DFT results

CuAu-I ordered In0.5Ga0.5As, Sn_In-V_Ga complex, (001) layers occupied alternately by In and Ga (in practice a mostly random solid solution), charge q = -2 by r²SCAN (remark: such values missed their lab check, which had only other elements; one k-point can split like atoms by about 0.3 eV) → initial-state ΔBE(In 3d) vs. defect-free crystal (single atom at r = 6.1 Å from defect center) -0.53 eV